Compound & System & Functional & Remark & Initial-state O 1s binding energy relative to the average for oxygen in the defect-free film [eV] & Initial-state O 1s core-level shift (CLS) from the same atom's binding energy in the pristine structure [eV] \\
\hline
low-density amorphous structure of InGaZnO$_{4}$ at 4.75 grams per cubic centimetre & O atom (neighbours Ga at 1.82 Å (which has 3 O), Ga at 1.89 Å (4 O), In at 2.22 Å (5 O); 2.98 Å from the defect) at an O vacancy (charge +2; the missing O was bonded to 1 Ga and 2 Zn; nearest metals Ga at 2.5 Å, Zn at 2.8 Å, Zn at 2.9 Å, In at 3.0 Å and Ga at 3.7 Å) & r²SCAN & not checked against measurements; a learned potential made the glass; without the cell's charged background, about 0.2 eV higher per unit of positive charge; with the core hole its sign may differ & 1.06 & 0.93 \\